Computed values

Q: What does r2SCAN give for half-Heusler GdPtSb?
A: The avg. Bader vol. (Gd) is 17.6 Å3, the avg. Bader vol. (Pt) is 26.1 Å3 and the avg. Bader vol. (Sb) is 29.1 Å3.